We ran r2SCAN+SOC on a substitutional calcium impurity at the zirconium site (Ca_Zr) (15-fold site) in D88 Zr5Si3 (site fraction 1/20) and found that its density of states within about 0.4 eV of the Fermi energy is 0.484 states/eV per atom. When a neutral hafnium vacancy (V_Hf) (site 1 of 3) in Ga2Hf5N3 (space group R-3m, No. 166) (supercell of 40 atoms) is calculated with GAM, the density of states within about 0.4 eV of the Fermi energy is 0.359 states/eV per atom. We ran DFT-r2SCAN on AuPt (space group R-3m, No. 166) and found that its density of states within about 0.4 eV of the Fermi energy is 0.622 states/eV per atom. When Co2FeSi2 (space group Pmma, No. 51) is calculated with optB86b-vdW, the density of states within about 0.4 eV of the Fermi energy is 0.783 states/eV per atom, the degree of spin polarisation around E_F is -32.39 % and the maximum atom-resolved spin moment is 1.905 Bohr magnetons. We ran DFT-r2SCAN on a substitutional selenium impurity at the indium site (Se_In) (site 1 of 2) in InSb-IV (space group Cmcm, No. 63) (site fraction 1/12) and found that its density of states within about 0.4 eV of the Fermi energy is 0.372 states/eV per atom. We ran DFT-PBEsol on neutral palladium on the magnesium site (Pd_Mg) (next to 2 Ca, 9 Mg and 1 Pd) in PdMg11Ca (space group P-1, No. 2) (supercell of 26 atoms) and found that its density of states within about 0.4 eV of the Fermi energy is 0.484 states/eV per atom. When a substitutional bismuth impurity at the nickel site (Bi_Ni) in hexagonal InNi3 (site fraction 1/18) is calculated with DFT-HSE06 (remark: doubtful: the average over energy may be far from the value at the Fermi level itself, and can even change the other way), the density of states within about 0.4 eV of the Fermi energy is 0.327 states/eV per atom. We ran TM on a substitutional palladium impurity at the ruthenium site (Pd_Ru) in IrRuYSi2 (space group I-4m2, No. 119) (20% Pd doping) and found that its density of states within about 0.4 eV of the Fermi energy is 0.357 states/eV per atom. When Pd2Ti (space group I4/mmm, No. 139) is calculated with r2SCAN+rVV10+SOC, the density of states within about 0.4 eV of the Fermi energy is 0.591 states/eV per atom. We ran DFT-r2SCAN on neutral selenium on the zirconium site (Se_Zr) in In3TiZr3Se8 (space group R-3m, No. 166) (supercell of 30 atoms) and found that its density of states within about 0.4 eV of the Fermi energy is 0.347 states/eV per atom. When Ir3Rh2Cu2 (space group Imm2) is calculated with HSE12, the density of states within about 0.4 eV of the Fermi energy is 0.655 states/eV per atom. We ran DFT (LDA) on HgCu2GeS2Te2 (space group Fmm2, No. 42) (remark: doubtful: the average over energy may be far from the value at the Fermi level itself, and can even change the other way) and found that its density of states within about 0.4 eV of the Fermi energy is 0.193 states/eV per atom. We ran vdW-DF-cx on IrLaSr (space group P3m1, No. 156) and found that its density of states within about 0.4 eV of the Fermi energy is 0.507 states/eV per atom. When In2Cu3Pd3 (space group Pmmm, No. 47) is calculated with DFT-PBEsol, the density of states within about 0.4 eV of the Fermi energy is 0.311 states/eV per atom. When ordered W1.5Mo0.5C (space group P2/m, No. 10) is calculated with r2SCAN+SOC, the density of states within about 0.4 eV of the Fermi energy is 0.488 states/eV per atom. When a substitutional chlorine impurity at the sulfur site (Cl_S) (site 2 of 3) in Sc5GeS5 (space group C2/m, No. 12) (site fraction 1/20) is calculated with DFT-HSE06, the density of states within about 0.4 eV of the Fermi energy is 0.206 states/eV per atom.